{"formula": "the reaction SiH3F* → SiH2F* + H* on Mo(321)", "xc": "r2SCAN+rVV10//rev-vdW-DF2", "remark": "not checked against measurements", "reaction energy (each species adsorbed separately) [eV]": -1.13}
{"formula": "gaseous HfF(NH2)", "case": "name: amidofluorohafnium", "xc": "r2SCAN-D4//ωB97X-D3(BJ)", "remark": "not checked against measurements", "anion vertical detachment energy [eV]": 0.64}
{"formula": "amorphous InGaZnO4", "case": "In atom (bonded to 5 O at 2.06 to 2.51 Å), pristine, quenched model 4", "xc": "HSE06 on r2SCAN geometries", "remark": "such values missed their lab check, which had only other elements; a learned potential made the glass", "quadrupole coupling C_Q of ¹¹⁵In [MHz]": 307}
{"formula": "aqueous-phase attack of the OH⁻ ion that cleaves the Si–N bond of Si(NH2)3-NHSiH3 (a cluster representing silicon nitride)", "case": "3 additional explicit water molecules, 1 M etchant, associative mechanism", "xc": "PBE0-D3(BJ)/SMD//B3LYP-D4", "remark": "this method missed its lab check", "Gibbs energy of the reactant complex relative to the separated reactants (25 °C) [kJ/mol]": 23.7, "Gibbs energy of the first transition state relative to the separated reactants (Si-O forms, 25 °C) [kJ/mol]": 67.1, "Gibbs energy of the first intermediate relative to the separated reactants (adduct, 25 °C) [kJ/mol]": 40.4, "Gibbs energy of the second transition state relative to the separated reactants (H transfer, 25 °C) [kJ/mol]": 61.8, "Gibbs energy of the second intermediate relative to the separated reactants (adduct, 25 °C) [kJ/mol]": 63.8, "Gibbs energy of the product complex relative to the separated reactants (25 °C) [kJ/mol]": -13.7}
{"formula": "gas-phase dissociation GeMe3(OH) → GeMe3 + OH", "xc": "CCSD(T)//ωB97X-D3(BJ)", "remark": "not checked against measurements", "bond dissociation energy at 0 K [eV]": 4.64}
{"formula": "Sc2RuIn", "sg": "P4/mmm, No. 123", "xc": "HSE", "remark": "not checked against measurements", "ballistic conductance per area (across the (001) plane) [×10¹⁵ S/m²]": 0.451, "ballistic conductance per area (across the (100) plane) [×10¹⁵ S/m²]": 0.282, "ballistic conductance per area (across the (110) plane) [×10¹⁵ S/m²]": 0.322, "ballistic conductance per area (across the (101) plane) [×10¹⁵ S/m²]": 0.354, "ballistic conductance per area (across the (111) plane) [×10¹⁵ S/m²]": 0.359, "ballistic conductance per area (mean over all planes) [×10¹⁵ S/m²]": 0.387}
{"formula": "gas-phase dissociative electron attachment e⁻ + InMe3(OMe2) → InMe2(OMe2)⁻ (as loosely held pieces) + CH3", "xc": "PBE0-D3(BJ)//ωB97X-D3(BJ)", "remark": "not checked against measurements", "thermochemical threshold energy at 0 K [eV]": 1.71}
{"formula": "CaCuBi", "sg": "P6_3/mmc, No. 194", "xc": "r²SCAN", "remark": "without dispersion, so weakly bound layers or chains may lie too far apart", "lattice constant a [Å]": 4.553, "lattice constant c [Å]": 8.305, "lab value": "a = 4.559, c = 8.053 Å (BeZrSi type)"}
{"formula": "amorphous In-Ga-Zn oxide (In:Ga:Zn = 1:1:2)", "case": "O atom (of a hydroxyl; neighbours Zn at 1.99 Å (which has 4 O), Zn at 2.19 Å (5 O), In at 2.28 Å (6 O); H at 0.969 Å; 0.97 Å from the defect) at interstitial H (charge -1; as a hydroxyl; nearest metals Zn at 2.4 Å, Zn at 2.5 Å, In at 2.7 Å, Zn at 2.8 Å and Zn at 3.3 Å)", "xc": "r²SCAN", "remark": "not checked against measurements; a learned potential made the glass; metals trap two of the electrons, and in HSE06 such forms are almost never as stable as charge +1; includes a lasting rearrangement of the glass; without the cell's charged background, about 0.2 eV higher per unit of positive charge; with the core hole its sign may differ", "initial-state O 1s binding-energy shift (relative to its element's mean in the defect-free film) [eV]": 1.07, "initial-state O 1s binding-energy shift (relative to the same atom without the defect) [eV]": 1.55}
{"formula": "polar orthorhombic (Pca21) Hf0.5Zr0.5O2 with Ca on 6.25% of the cation sites and Nb on 12.5% of the cation sites", "case": "stress-free, one quasi-random Hf13Zr13Nb4Ca2O64 cell, uniform polarization reversal with oxygen crossing the cation planes, through Pbcm", "xc": "LDA", "remark": "not checked against measurements", "switching barrier [meV per formula unit]": 133.5, "energy of the reversed state relative to the start, with the dopants left in place [meV per formula unit]": 3.1, "spontaneous polarization (half the charge switched along c) [μC/cm²]": 66.8}
{"formula": "reaction Ta(CH3)* + H* → Ta* + CH4* on Si-terminated TaSi2(10-12)", "xc": "optB88-vdW//rev-vdW-DF2", "remark": "this method puts whole depositions too far uphill", "reaction energy (each species adsorbed separately) [eV]": 0.59}
{"formula": "Si(001)-(2×1):H surface with SB steps of the rebonded type, bare only at the reaction site", "case": "reaction SnCl4(g) → SnCl3* + Cl* (dissociative adsorption) at two neighbouring rebonded atoms at a step's foot (bare Si and bare Si), lateral cell area of 4.73 nm²", "xc": "RPBE//r2SCAN+rVV10", "remark": "not checked against measurements", "reaction energy (from the separated reactants to the product) [eV]": -2.56}
{"formula": "CuAu-ordered Ga0.5Al0.5As", "case": "P_Al defect, alloy with an ordered atomic arrangement", "xc": "r2SCAN with HSE06 band edges", "remark": "a charge may not be stable", "transition level above valence band (0/-1) [eV]": 1.77, "transition level below conduction band (0/-1) [eV]": 0.08}
{"formula": "Au2HfAl", "sg": "Fm-3m, No. 225", "case": "at the r2SCAN equilibrium geometry", "xc": "r2SCAN+SOC + Boltzmann transport with a constant mean free path", "remark": "the same calculation in r2SCAN missed its lab check; the lattice has imaginary phonons at 295 K in one or more functionals", "apparent carrier density from the size of the mean Hall coefficient at 295 K [×10²² cm⁻³]": 1.66, "Hall mobility at 295 K per nm of mean free path [cm²/(V s)]": 2.75}
{"formula": "low-cristobalite SiO2(101) with 4.9 single silanol groups per square nanometre", "case": "reaction O-MoCl4* + HCOOH → O-MoCl3(O2CH)* + HCl (co-reactant's ligand exchange; following O-H* + MoCl5 → O-MoCl4* + HCl; the grafted Mo is bonded to one O of the surface), lateral cell area of 1.63 nm²", "xc": "transition-state theory on HSE06-D3(BJ)//r2SCAN+rVV10 with a CCSD(T) cluster correction", "remark": "r2SCAN+rVV10 missed its lab check on barriers; a lower path may exist", "log10 of the rate of crossing the barrier in s⁻¹ (from the gas at 1 Torr, per free site, 100 °C)": 1.5, "log10 of the rate of crossing the barrier in s⁻¹ (from the gas at 1 Torr, per free site, 200 °C)": 1.4, "log10 of the rate of crossing the barrier in s⁻¹ (from the gas at 1 Torr, per free site, 300 °C)": 1.4, "log10 of the rate of crossing the barrier in s⁻¹ (from the gas at 1 Torr, per free site, 400 °C)": 1.5, "log10 of the rate constant of crossing the barrier in s⁻¹ (from the adsorbed state, 100 °C)": 2.8, "log10 of the rate constant of crossing the barrier in s⁻¹ (from the adsorbed state, 200 °C)": 5.0}
{"formula": "the Cu adatom on Al/Cu-terminated D513 Cu2Al3(10-10)", "case": "ideal cut, lowest-energy termination", "xc": "RPBE + transition-state theory with r2SCAN vibrations", "remark": "the same calculation in r2SCAN missed its lab check on pure metals' adatoms; its lowest form is Cu on Al's site plus Al adatom; a lower form of the defect may exist; this ideal face wouldn't be stable in equilibrium", "log10 of the defect's own diffusion coefficient in cm²/s at 300 °C (along [010])": -8.0, "log10 of the surface mass-transport diffusivity δD in cm³/s at 100 °C (along [010], stoichiometric crystal)": -23.9, "log10 of the surface mass-transport diffusivity δD in cm³/s at 300 °C (along [010], stoichiometric crystal)": -18.9, "log10 of the surface mass-transport diffusivity δD in cm³/s at 400 °C (along [010], stoichiometric crystal)": -17.6}
{"formula": "GaN(0001), with NH2 on three in four of the top Ga atoms and NH3 on the rest", "case": "band of the symmetric N-H stretch of weakly hydrogen-bonded NH2 bonded to Ga (6 modes per cell), 1.0 nm² cell", "xc": "GGA-PBEsol", "remark": "the slab has an unscreened polarization field", "mean length of the stretching bonds [Å]": 1.028}
{"formula": "tetragonal (P42/nmc) HfO2 with Al on 6.25% of the cation sites, compensating vacancies on 1.56% of the O sites and uncompensated vacancies on 1.56% of the O sites", "case": "stress-free, one quasi-random Hf30Al2O62 cell", "xc": "GGA-PBEsol", "remark": "not checked against measurements; the tetragonal cell is distorted, and is tetragonal only on average", "shortest edge of the pseudocubic cell [Å]": 5.042, "middle edge of the pseudocubic cell [Å]": 5.045, "longest edge of the pseudocubic cell [Å]": 5.147}
{"formula": "an O vacancy near the interface of amorphous HfO2 on amorphous InGa3Zn2O8", "case": "5.0 Å into the amorphous InGa3Zn2O8 from interface 1, at a site bonded to 2 Ga + 1 Zn", "xc": "HISS", "remark": "one site in one model; includes a wider rearrangement of the stack; a lower structure may be missing; the same calculation in HSE06 missed its lab check", "effective correlation energy U (charge +1) [eV]": -1.98}
{"formula": "NH2 on EtCp-precovered Rh(111) (1.9 EtCp/nm²)", "case": "lateral cell area: 1.57 nm²", "xc": "rev-vdW-DF2", "shortest bond from adsorbate N to surface Rh [Å]": 2.07, "N-H bond length within the adsorbate [Å]": 1.02}
{"formula": "solid Zr(C6H6NO)2(NMe2)2 (C6H6NO has SMILES Cc1cccc([O-])n1)", "case": "hypothetical P-1 molecular crystal with 2 formula units in the primitive cell, packing taken from the Ti analog", "xc": "r2SCAN+rVV10//rev-vdW-DF2", "remark": "the same calculation in rev-vdW-DF2 missed its lab check on differences between like compounds", "static sublimation energy (no vibrations) [kJ/mol]": 139.9, "sublimation enthalpy at 298 K (estimated as the static energy minus 2RT) [kJ/mol]": 134.9}
{"formula": "pseudomorphic Cu on bare WC(0001), ending in W", "xc": "r2SCAN+rVV10", "remark": "this method missed its lab check on wetting", "energy per atom to add monolayer 1 from the unstrained bulk metal (negative if it wets) [eV]": -0.09, "energy per atom to add monolayer 2 from the unstrained bulk metal [eV]": 0.08, "energy per atom to add monolayer 3 from the unstrained bulk metal [eV]": 0.30, "change in surface energy from the first monolayer, against the bulk metal [J/m²]": -0.20, "binding energy per atom of the first monolayer against free atoms (positive if bound) [eV]": 4.23}
{"formula": "OH-terminated amorphous TiO2 (4.1 OH nm⁻²)", "case": "reaction O-H* + MoCl5 → O-MoCl4* + HCl at a full inhibitor layer of trimethoxy(propyl)silane (bound by Si(nPr)(OMe)3 + H* → SiC5H13O2* + CH4O; 2.0 per nm²), slab cell with a surface area of 1.46 nm²", "xc": "optB88-vdW//r2SCAN+rVV10", "remark": "not checked against measurements; one patch of a glass that a learned potential made; the separated products may be too high", "reaction energy (from the separated reactants to the separated products) [eV]": -0.09}
{"formula": "WS2/CuGaP2Se6 heterostructure (monolayer on polar monolayer)", "case": "1×1 polar layer strained to the 2×2 WS2 lattice, with its polarization and copper side toward the overlayer", "xc": "r2SCAN+rVV10", "remark": "not checked against measurements", "interlayer binding energy [meV/Å²]": 17.69, "interlayer spacing between the facing atomic planes [Å]": 3.390, "electrostatic potential step (vacuum above minus below) [V]": 0.301, "electron transfer from the polar layer to WS2 [×10¹² cm⁻²]": 2.31}
{"formula": "bare Cu(111) versus methylated amorphous SiO2 (SiOCH model) with 2.8 Si-CH3 per nm² and 1.4 OH per nm²", "case": "initial uptake of RuO4 after the inhibitor ethanethiol (100 Pa; a full layer wherever it stays), partial pressure of the precursor: 10 Pa", "xc": "transition-state theory on r2SCAN+rVV10 (no better than guessing on published processes)", "remark": "this method missed its lab check on sticking probabilities; first steps on ideal surfaces, not a film's selectivity; one patch of a glass that a learned potential made; the limits are for a further step that takes 1 s or no time; the slab may have a lower form; this approach missed its lab check on selectivity", "lower limit of log10 of the uptake rate on Cu(111) over that on SiOCH (150 °C)": 8.5, "upper limit of log10 of the uptake rate on Cu(111) over that on SiOCH (150 °C)": 13.2}
{"formula": "amorphous In2O3", "case": "In atom (bonded to 5 O at 2.06 to 2.25 Å), pristine, quenched model 4", "xc": "r²SCAN", "remark": "such values missed their lab check, which had only other elements; a learned potential made the glass", "quadrupole coupling C_Q of ¹¹⁵In [MHz]": 265, "field-gradient asymmetry η": 0.25}
{"formula": "Co at the Σ9 symmetric tilt GB in fcc Cu with boundary plane (221) and tilt axis [1-10]", "case": "dopant on Cu site, 5.21 dopant atoms/nm²", "xc": "GGA-PBEsol", "remark": "the solute's site lies off the boundary plane", "magnetic moment of the Co solute [μB]": 1.38}
{"formula": "Al-doped 3C-SiC (F-43m) with 3.12% of the Si sites substituted (1.5×10²¹ cm⁻³)", "case": "neutral dopants in a periodic supercell, undoped r2SCAN lattice parameters, without SOC", "xc": "r²SCAN", "remark": "not checked against measurements", "Fermi level below the valence band edge [eV]": 0.138, "Fermi level below the conduction band edge [eV]": 1.844}
{"formula": "antipolar o-Hf0.5Zr0.5O2 (Pbca) containing 6.25% Y and 3.12% Ce on a cation basis plus compensating V_O on 1.56% of the O sublattice", "case": "no applied stress, one SQS realization with cell contents Zr15Hf14Y2CeO63", "xc": "r2SCAN+rVV10", "remark": "not checked against measurements", "energy relative to the polar Pca21 phase [meV per formula unit]": -8.8}
{"formula": "bare Ru(0001) surface", "case": "reaction HfCp(NMe2)3 → C11H22HfN3* + H* (by C-H scission; HfCp(NMe2)3 = (cyclopentadienyl)tris(dimethylamido)hafnium) at a full inhibitor layer of C6H6 (bound by C6H6 → C6H6*; 2.5 per nm²), less one molecule per cell,, slab cell with a surface area of 1.57 nm²", "xc": "rev-vdW-DF2//r2SCAN+rVV10", "remark": "not checked against measurements; an unconfirmed saddle; the inhibitors move aside, over an unknown barrier", "transition-state energy (relative to the separated reactants) [eV]": -0.57, "activation barrier (from the adsorbed state) [eV]": 0.77, "shift of the transition-state energy by the inhibitor (inhibited less uninhibited surface, each at its best site) [eV]": 1.77}
{"formula": "gaseous Nb(NH2)2⁺", "case": "triplet, cation of: diamidoniobium", "xc": "ωB97X-D3(BJ)", "zero-point energy [eV]": 1.367, "lowest harmonic wavenumber [cm-1]": 172, "highest harmonic wavenumber [cm-1]": 3598}
{"formula": "gas-phase dissociative electron attachment e⁻ + Ti(NEtMe)2 → Ti(NEtMe) + NEtMe⁻", "xc": "r2SCAN-D4//ωB97X-D3(BJ)", "remark": "not checked against measurements; a ground state's spin is unsure", "thermochemical threshold energy at 0 K [eV]": 2.99}